Calculated properties

Crystal & Space group & Case & Functional & Remark & Result \\
\hline
slab model of the monoclinic ZrO$_{2}$ ($\bar{1}$11) surface (P21/c, free-standing, 6 cation layers) & - & with 2 H2O taken up on each face, doped with 1 Si for Zr per 44 Å² cell, dopants in the second cation layer & r2SCAN+rVV10 & this method missed its lab check & segregation energy E$_{seg}$ with respect to the middle of the film (negative values favor segregation) -0.498 eV per Si \\
rhombohedral Bi$_{2}$Te$_{3}$ & R$\bar{3}$m & magnesium interstitial defect, atoms exchanged with reservoirs of the pure elements & r2SCAN+rVV10 with HSE06 band edges & a lower state may be missing; not checked against measurements & formation energy for E$_{F}$ in the middle of the band gap -1.11 eV; thermodynamically stable charge state at E$_{F}$ = E$_{VBM}$ + E$_{g}$/2 2 e \\